Computed values

| compound | system | functional | total spin population on the Mg atoms [electrons] | total spin population on the O atoms [electrons] | total spin population on the Zn atoms [electrons] |
|---|---|---|---|---|---|
| MgO | substitutional zinc impurity at the magnesium site (ZnMg), charge +1, spin 1/2, about D2h symmetry | HSE06 hybrid DFT | -0.02 | 0.91 | 0.11 |